Computed values

cubic La2O3, Mg_La, Wyckoff 8a site, 6-fold coordinated by O, mean neighbour distance 2.45 Å by HSE06 (remark: a further charge may be stable; not checked against measurements) → highest thermodynamically stable charge state 2 e, lowest charge state that is stable -1 e
2H-MoTe2, Bi_Mo by DD-RSH-CAM (remark: this method missed its lab check) → highest thermodynamically stable charge state 1 e, lowest charge state that is stable -2 e
vacancy of B beside O on N's site in free-standing monolayer h-BN by HSE06 → q_max (stable charge states) 0.00 e, stable charge state, min. -1 e
ScAl7N8 (Cm), interstitial Ar, an ordered alloy by DD-RSH-CAM (remark: the carriers may be the host's own; a lower state may be missing; the guest may have taken a host atom's site; a further charge may be stable; this method missed its lab check) → highest thermodynamically stable charge state 3 e